Calculated properties

We ran SevenNet-0 (machine-learned potential) on Ni2CoSi2 (I4/mmm, #139) (remark: without LO-TO splitting) and found that its highest Γ-point phonon frequency is 598 cm⁻¹.
When ZrCu3S4 (P-43m) is calculated with PET-OMat-S (machine-learned potential) (remark: without LO-TO splitting), the highest Γ-point phonon frequency is 405 cm⁻¹.